Q: What does RPBE give for an added Cl atom in RhSi (#62) (having taken the site of one Si, which it pushed off) (remark: not checked against measurements; may not be converged with the cell's size; may depend on the cell's size)?
A: The formation energy relative to that of Cl's most stable site (extreme Rh-rich limit, where a native defect costs no energy) is 4.02 eV, the formation energy relative to that of Cl's most stable site (extreme Si-rich limit, where a native defect costs no energy) is 2.87 eV and the formation energy relative to that of Cl's most stable site (chemical potentials midway between their two extremes) is 2.61 eV.

Q: What does harmonic transition-state theory on RPBE//rev-vdW-DF2 give for CH₃CH₂OH* dissociation to CH₃CH₂O* + H* on Cl/Ir(111) with 7.8 Cl atoms/nm² (1.03 nm² cell) (remark: the layer rearranges into a higher form than its reference, and a lower one may exist; the search may have missed a lower arrangement of the layer)?
A: The log10 of the backward rate constant in s⁻¹ (300 °C, per site at unit coverages) is 9.5 and the log10 of the reaction probability per collision from the gas (300 °C, if the layer doesn't block it) is -20.4.

Q: What does PBEsol on HSE06 geometries give for Li replacing Mg (LiMg) in MgO (charge 0, spin 1/2, about C4v symmetry, nucleus: O with 5 Mg at 2.14 to 2.21 Å and 1 Li at 2.30 Å, with the most spin) (remark: HSE06, which gave the structure, may spread the hole too far)?
A: The isotropic ¹⁷O hyperfine coupling a is -14.8 MHz, the axial ¹⁷O hyperfine coupling b (A∥ = a + 2b) is -48.0 MHz, the quadrupole coupling eQVzz/h of ¹⁷O is -5.84 MHz and the net spin on the atom (in its Voronoi cell) is 0.325 electrons.

Q: What does HISS give for interstitial H in amorphous In-Ga-Sn oxide (In:Ga:Sn = 1:1:1) (remark: a learned potential made the glass; not checked against measurements; in r2SCAN it would probably ionise first at some sites; a larger cell would probably lower r2SCAN's barrier at some sites)?
A: The standard deviation over sites of the lowest single-hop barrier (charge -1, from H on metal to a hydroxyl) is 0.44 eV.

Task: estimate the DFT (r2SCAN) result for O interstitial near the interface of SiO₂ on both c-plane faces of 4H-SiC (model no. 3) (0.3 Å into the 4H-SiC from interface 1, the Si face, (0001), of 4H-SiC against SiO2, bonded to 2 Si at charge 0, bonded to 2 Si at charge -2) (remark: one site in one model; the defect moves or rebonds away from this site; its depth differs with its charge; the same calculation in HSE06 missed its lab check).
Answer: transition level above valence band of 4H-SiC (0/-2) 1.02 eV

Q: What does DFT (r2SCAN) give for S on N's site next to interstitial N in wurtzite AlN (P63mc) (in its lowest form at each charge) (remark: the pair may not be bound; not checked against measurements)?
A: The lowest principal value of the elastic dipole (positive if it expands the crystal) (charge +1, Fermi level at the valence band top) is 18.3 eV, the middle principal value of the elastic dipole (positive if it expands the crystal) (charge +1, Fermi level at the valence band top) is 24.9 eV and the highest principal value of the elastic dipole (positive if it expands the crystal) (charge +1, Fermi level at the valence band top) is 28.2 eV.

Task: estimate the r2SCAN on HSE06 geometries result for substitutional Tc on the Hf site in monoclinic HfO₂ (charge +1, spin 1, about C1 symmetry, nucleus: O with 1 Tc at 1.97 Å and 2 Hf at 2.11 to 2.15 Å, 1.97 Å from the atom with the most spin).
Answer: quadrupole coupling eQVzz/h of ¹⁷O -4.74 MHz and net spin on the atom (in its Voronoi cell) 0.120 electrons

Task: estimate the DFT (r2SCAN) result for an ordered alloy formed by replacing 1 out of every 8 In atoms with Cd in InP (#216) (neutral In7CdP8 cell of symmetry F-43m, in tension along [111], other stresses relaxed).
Answer: true tensile stress (at 1% tensile strain) 0.87 GPa, true tensile stress (at 2.5% tensile strain) 2.20 GPa, true tensile stress (at 5% tensile strain) 4.51 GPa, true tensile stress (at 7.5% tensile strain) 6.83 GPa, true tensile stress (at 10% tensile strain) 9.04 GPa and true tensile stress (at 12.5% tensile strain) 10.9 GPa